First-principles data

G₀W₀@r2SCAN, with spin-orbit coupling where it matters, at 300 K gives PtSiS (R3, no. 146) (start: r²SCAN, carriers: electrons) a density-of-states mass of the electrons by G0W0 of 1.39 mₑ.